Simulation summary

Crystal	Space group	System	Functional	Remark	Work function Φ [eV]
Cr2W	-	(001) thin film, about 13 Å thick, with V for the outermost Cr	PBEsol	-	3.7
(11-20)-oriented MoWZn2N4 surface	No. 187	5.8 Å film	PBEsol	doubtful	4.1
Sn2Mn3	-	(10-11) thin film, about 9 Å thick	HSE06	not the ground state; doubtful: the result may owe much to the strain of another method's geometry	4.5
(001)-oriented CmAs surface	No. 225	5.8 Å film	LDA	-	3.8
(110)-oriented GaNi2Sc4Ge4 surface	No. 12	7.6 Å film	HSE06	-	3.3
(001)-oriented Al5Ru6Mo surface	No. 71	19.0 Å film	LDA	-	4.8
Zr4PtSi	P4/mcc	(101) surface, 4.2 Å film	r2SCAN	-	3.7
Au2Ba3Ge4	-	(001) thin film, about 9 Å thick (on the ordered crystal's own axes), with La for the outermost Ba	rev-vdW-DF2	-	4.1